Computed values

According to OFR2, TaNb₃AsSb₃ (space group Pmm2) has a density of states within about 0.2 eV of the Fermi level of 0.238 states/eV per atom.

According to vdW-DF2, Pt3Cd (space group Pm-3m) has a density of states within about 0.2 eV of the Fermi level of 1.095 states/eV per atom.

At the rVV10 level, ScRh3 (space group Pm-3m) shows a density of states within about 0.2 eV of the Fermi level of 0.955 states/eV per atom and a mean Fermi velocity of 3.864 10⁵ m/s.

According to HISS+SOC, Pt3Ni3Ge2Si (space group P-62m) has a density of states within about 0.2 eV of the Fermi level of 0.196 states/eV per atom.

According to LDA, FeRuSi₈ (space group Cmmm) has a density of states within about 0.2 eV of the Fermi level of 0.357 states/eV per atom.

According to PBEsol+SOC, LaLu₂Ga₂ (space group I4/mmm) has a density of states within about 0.2 eV of the Fermi level of 0.706 states/eV per atom.

At the r2SCAN+rVV10 level, Fe₂GaB₂ (space group Cmmm) shows a density of states within about 0.2 eV of the Fermi level of 0.186 states/eV per atom, a spin polarisation near the Fermi level of 24.49 % and a largest spin moment on one atom of 1.610 μB.

According to r2SCAN+SOC, Mn₅Al (space group P4/mmm) (remark: doubtful: the run may have ended in a false, metastable or unconverged electronic or spin state) has a density of states within about 0.2 eV of the Fermi level of 0.725 states/eV per atom, a largest spin moment on one atom of 3.534 μB and a largest orbital moment on one atom, in size of 0.004 μB.

At the MS0 level, B2 VRu (space group Pm-3m) shows a density of states within about 0.2 eV of the Fermi level of 1.516 states/eV per atom and a mean Fermi velocity of 3.295 10⁵ m/s.

At the PBEsol+SOC level, Pt₂AgGa₂ (space group P3̄m1) shows a density of states within about 0.2 eV of the Fermi level of 0.352 states/eV per atom.

At the r2SCAN+SOC level, AgCu2AsTe4 (space group I-42m) shows a density of states within about 0.2 eV of the Fermi level of 0.196 states/eV per atom.

According to HLE17, Pb₄GeSn₃ (space group Amm2) has a density of states within about 0.2 eV of the Fermi level of 0.206 states/eV per atom.

According to PBEsol, CaMg2Hg2 (space group I4/mmm) has a density of states within about 0.2 eV of the Fermi level of 0.513 states/eV per atom, an elastic constant C11 of 41.10 GPa, an elastic constant C12 of 46.74 GPa, an elastic constant C13 of 39.35 GPa, an elastic constant C33 of 83.21 GPa and an elastic constant C44 of 19.23 GPa.

At the PBEsol level, TiVZn₄ (space group P4/mmm) shows a density of states within about 0.2 eV of the Fermi level of 0.616 states/eV per atom, a shear modulus (Hill average) of 61.16 GPa, a Young's modulus (Hill average) of 158.0 GPa, an elastic constant C11 of 190.1 GPa, an elastic constant C12 of 81.99 GPa and an elastic constant C13 of 108.7 GPa.

According to r2SCAN+SOC, Pt₂Te (space group P6₃/mmc) has a density of states within about 0.2 eV of the Fermi level of 0.493 states/eV per atom.

According to PBEsol, TiRuCN (space group P3̄m1) has a density of states within about 0.2 eV of the Fermi level of 0.639 states/eV per atom.

According to HISS, BeSiB (space group F-43m) has a density of states within about 0.2 eV of the Fermi level of 0.307 states/eV per atom and a mean Fermi velocity of 11.30 10⁵ m/s.

At the vdW-DF-cx level, BaPdZn2Ga (space group Imm2) (at 2 GPa) shows a density of states within about 0.2 eV of the Fermi level of 0.485 states/eV per atom.

According to HSE06, Zr₄LiZn₃ (space group P4/mmm) has a density of states within about 0.2 eV of the Fermi level of 0.542 states/eV per atom.

At the MS-B86bl level, Pt₂Ni₂CuRu₃ (space group Fmmm) (under biaxial strain of -2% in the (001) plane) shows a density of states within about 0.2 eV of the Fermi level of 1.328 states/eV per atom.

According to PBEsol, CuInGe (space group F4̄3m) (using the LiInGe cell parameters) has a density of states within about 0.2 eV of the Fermi level of 0.285 states/eV per atom and a mean Fermi velocity of 8.834 10⁵ m/s.

According to HSE06, TiNbC₂ (space group R3m) has a density of states within about 0.2 eV of the Fermi level of 0.365 states/eV per atom and a mean Fermi velocity of 4.225 10⁵ m/s.

At the r2SCAN+SOC level, TaNbW2C3 (space group R3m) shows a density of states within about 0.2 eV of the Fermi level of 0.428 states/eV per atom.

At the PBEsol level, SrCaNi₂Zn (space group Imm2) (using the SrCaPd₂Zn cell parameters) shows a density of states within about 0.2 eV of the Fermi level of 0.558 states/eV per atom.

At the PBEsol level, Ti₆PdAg (space group Pm3̄) shows a density of states within about 0.2 eV of the Fermi level of 1.254 states/eV per atom, a shear modulus (Hill average) of 51.48 GPa, a Young's modulus (Hill average) of 137.7 GPa, an elastic constant C11 of 239.1 GPa, an elastic constant C12 of 92.61 GPa and an elastic constant C44 of 40.53 GPa.

According to WC, CoPdNi₂N (space group P4/mmm) has a density of states within about 0.2 eV of the Fermi level of 1.183 states/eV per atom, a spin polarisation near the Fermi level of -65.84 % and a largest spin moment on one atom of 1.647 μB.

At the HSE06 level, TiNbRu₃Ga (space group Amm2) shows a density of states within about 0.2 eV of the Fermi level of 0.105 states/eV per atom.

At the r²SCAN level, Hf₂GaC (space group P6₃/mmc) shows a density of states within about 0.2 eV of the Fermi level of 0.268 states/eV per atom.

At the LDA level, Zr₂Se (space group P6₃/mmc) shows a density of states within about 0.2 eV of the Fermi level of 0.517 states/eV per atom.

At the PBEsol level, BaSrPt2As2 (space group P-3m1) shows a density of states within about 0.2 eV of the Fermi level of 0.691 states/eV per atom, a shear modulus (Hill average) of 33.01 GPa, a Young's modulus (Hill average) of 86.86 GPa, an elastic constant C11 of 160.3 GPa, an elastic constant C12 of 94.48 GPa and an elastic constant C13 of 39.82 GPa.

At the vdW-DF3-opt2 level, MgSn (space group Pm3̄m) (using the InSn cell parameters) shows a density of states within about 0.2 eV of the Fermi level of 0.516 states/eV per atom.

At the HISS+SOC level, Ta₃MoN₄ (space group P6̄m2) shows a density of states within about 0.2 eV of the Fermi level of 0.267 states/eV per atom.